DFT results

With r²SCAN+D3(BJ), we obtain for monoclinic PtTe6V2 (No. 12) an average spacing between adjacent layers of 6.058 Å. With r²SCAN+rVV10, we obtain for a sheet of Ge2SeTe (Pmc21) (2 layers) (remark: doubtful: the cells may differ in a second way, such as a distortion that only some of them made, so their differences needn't come from the stated change) an average spacing between adjacent layers of 6.054 Å. With HSE06+D3, we obtain for monoclinic ordered In0.5Ga0.5S0.25Se0.75 (No. 6) an average spacing between adjacent layers of 8.367 Å. Calculations on monoclinic HfSeTe (No. 11) with r²SCAN+D3(BJ) yield an average spacing between adjacent layers of 6.621 Å. Calculations on monoclinic S4Se2Sn3 (No. 12) with r²SCAN+D3(BJ) yield an average spacing between adjacent layers of 6.090 Å. Calculations on monoclinic S4SnZr (No. 12) with r²SCAN+D3(BJ) yield an average spacing between adjacent layers of 5.913 Å. Calculations on SnGeSSe3 (P21/m) with HSE06+D3 yield an average spacing between adjacent layers of 6.300 Å. Calculations on monoclinic CrSe6Ta2 (No. 12) with rVV10 yield an average spacing between adjacent layers of 6.358 Å. Calculations on monoclinic ordered Hf0.5Zr0.5S2 (No. 12) with r²SCAN+D3(BJ) yield an average spacing between adjacent layers of 5.861 Å. With r²SCAN+D3(BJ), we obtain for monoclinic Se8V3W (No. 8) an average spacing between adjacent layers of 6.323 Å.